Ge2Te3 in R-3, rhombohedral, temperature: 600, bands: hse06, carriers: electrons, doping: 19 | AMSET without the carriers' screening of phonons (r2SCAN's bands fitted to HSE06's, with spin-orbit coupling) | relative contribution of polar optical phonons to electron scattering in the pure crystal at 600 K 69 % | 1/τ_POP (electrons, pure crystal, 600 K) 27.6 per ps | AMSET thermopower at n = 10¹⁹ cm⁻³ and T = 600 K -451 μV/K
stannite Cu2CdSiTe4 in I-42m, temperature: 600, bands: hse06, carriers: electrons, doping: 19 | AMSET without the carriers' screening of phonons (r2SCAN's bands fitted to HSE06's, with spin-orbit coupling) | relative contribution of polar optical phonons to electron scattering in the pure crystal at 600 K 83 % | 1/τ_POP (electrons, pure crystal, 600 K) 32.3 per ps | electrical conductivity at an electron concentration of 10¹⁹ cm⁻³ and 600 K (AMSET) 209 S/cm | AMSET thermopower at n = 10¹⁹ cm⁻³ and T = 600 K -282 μV/K
sulvanite-type copper tantalum telluride, temperature: 600, bands: hse06, carriers: electrons, doping: 19 | AMSET without the carriers' screening of phonons (r2SCAN's bands fitted to HSE06's, with spin-orbit coupling) | relative contribution of polar optical phonons to electron scattering in the pure crystal at 600 K 75 % | 1/τ_POP (electrons, pure crystal, 600 K) 24.8 per ps | electrical conductivity at an electron concentration of 10¹⁹ cm⁻³ and 600 K (AMSET) 39 S/cm | AMSET thermopower at n = 10¹⁹ cm⁻³ and T = 600 K -517 μV/K
Cu2HgSiTe4 in I-4, tetragonal, temperature: 600, bands: hse06, carriers: electrons, doping: 19 | AMSET without the carriers' screening of phonons (r2SCAN's bands fitted to HSE06's, with spin-orbit coupling) | relative contribution of polar optical phonons to electron scattering in the pure crystal at 600 K 85 % | 1/τ_POP (electrons, pure crystal, 600 K) 45.7 per ps | AMSET thermopower at n = 10¹⁹ cm⁻³ and T = 600 K -276 μV/K
Sb2Te3 in Pnma, temperature: 600, bands: hse06, carriers: electrons, doping: 19 | AMSET without the carriers' screening of phonons (r2SCAN's bands fitted to HSE06's, with spin-orbit coupling) | relative contribution of polar optical phonons to electron scattering in the pure crystal at 600 K 91 % | 1/τ_POP (electrons, pure crystal, 600 K) 63.9 per ps | electrical conductivity at an electron concentration of 10¹⁹ cm⁻³ and 600 K (AMSET) 146 S/cm | AMSET thermopower at n = 10¹⁹ cm⁻³ and T = 600 K -284 μV/K
Cu3Hg2Ga3Ge4Te16 in P-4 | AMSET without the carriers' screening of phonons (r2SCAN's bands fitted to HSE06's, with spin-orbit coupling) | relative contribution of polar optical phonons to electron scattering in the pure crystal at 600 K 96 % | best-to-worst-axis S²σ ratio at 600 K from AMSET, at the electron concentration that maximizes the best-axis S²σ 17.4 | AMSET-calculated best-axis power factor (PF) at 600 K, maximized over electron concentration 18.2 μW/(cm K²) | electrical conductivity at an electron concentration of 10¹⁹ cm⁻³ and 600 K (AMSET) 36 S/cm | electron mobility at n = 10¹⁹ cm⁻³ and 600 K (AMSET) 22 cm² V⁻¹ s⁻¹